Simulation summary

We ran DFT-r2SCAN on Ti11B10 (Cmmm) (remark: the magnetic order is undecided) and found that its net moment is 0.00 μB per atom.
We ran DFT-r2SCAN on Na2CdGeO4 (I-42m, #121) and found that its net moment is 0.00 μB per atom.